Simulation summary

IrMgKCl6 [No. 149] by PET-MAD-S 1.6 (machine-learned potential) (remark: without LO-TO splitting) -> top optical phonon 317 cm-1
Co2Pt2Ni3 [R3m] by EAM (force field) (remark: without LO-TO splitting) -> top optical phonon 301 cm-1
Fe2TiHf3 [No. 38] by PET-OMat-S (machine-learned potential) (remark: without LO-TO splitting) -> top optical phonon 235 cm-1
PbSiP2 [No. 122] by PET-MAD-S 1.6 (machine-learned potential) (remark: without LO-TO splitting) -> top optical phonon 490 cm-1
C52H46O4 [P-1], at 1 GPa by r²SCAN+D3(BJ) (remark: without LO-TO splitting) -> top optical phonon 3309 cm-1
Pb3NiN2O [P4/mmm] by SevenNet-l3i5 (machine-learned potential) (remark: doubtful: it relaxed to a cell whose proportions differ from the given one's by over 8%; without LO-TO splitting) -> top optical phonon 615 cm-1
MgZn4STe4 [I-4m2] by SevenNet-l3i5 (machine-learned potential) (remark: without LO-TO splitting) -> top optical phonon 269 cm-1
C7H10O5 [No. 4], at 1.5 GPa by rVV10 (remark: without LO-TO splitting) -> top optical phonon 3149 cm-1
Pd5Ir3 [No. 65] by PET-MAD-S 1.6 (machine-learned potential) (remark: without LO-TO splitting) -> top optical phonon 227 cm-1
Ti2TaO6 [No. 149] by SevenNet-l3i5 (machine-learned potential) (remark: without LO-TO splitting) -> top optical phonon 650 cm-1
NiAs-type PdTe, +1.5% shear strain between [1-100] and [0001] by optB88-vdW (remark: without LO-TO splitting) -> top optical phonon 156 cm-1
Al4PtCoRh2 [No. 166] by GGA-PBEsol (remark: without LO-TO splitting) -> top optical phonon 345 cm-1
InAl5As4Bi2 [No. 156] by SOGGA (remark: without LO-TO splitting) -> top optical phonon 345 cm-1
Co3PtZr2Si4 [No. 115] by PET-OMat-S (machine-learned potential) (remark: without LO-TO splitting) -> top optical phonon 481 cm-1
In2Pd2Au [No. 107] by PET-OMat-S (machine-learned potential) (remark: without LO-TO splitting) -> top optical phonon 188 cm-1
Ag2Ca [No. 191] by GGA-PBEsol (remark: without LO-TO splitting) -> top optical phonon 163 cm-1
GaInNi4Ti2 [No. 123] by HSE06 hybrid DFT (remark: doubtful: it relaxed to a cell whose proportions differ from the given one's by over 8%; without LO-TO splitting) -> top optical phonon 272 cm-1
C28H16S2 [No. 14] by rVV10 (remark: without LO-TO splitting) -> top optical phonon 3177 cm-1
MgHfO3 [P4mm] by GGA-PBEsol (remark: without LO-TO splitting) -> top optical phonon 655 cm-1
Co4IrZr [No. 216] by GGA-PBEsol (remark: without LO-TO splitting) -> top optical phonon 358 cm-1
OsLiCsO4 [No. 82] by GGA-PBEsol (remark: without LO-TO splitting) -> top optical phonon 884 cm-1
AlGa4N2As3 [No. 44] by PET-MAD-S 1.6 (machine-learned potential) (remark: without LO-TO splitting) -> top optical phonon 533 cm-1
Ga5Fe2Ba [No. 71] by SevenNet-l3i5 (machine-learned potential) (remark: doubtful: it relaxed to a cell whose proportions differ from the given one's by over 8%; without LO-TO splitting) -> top optical phonon 308 cm-1
Pd3Se2 [No. 63] by PET-OMat-S (machine-learned potential) (remark: without LO-TO splitting) -> top optical phonon 184 cm-1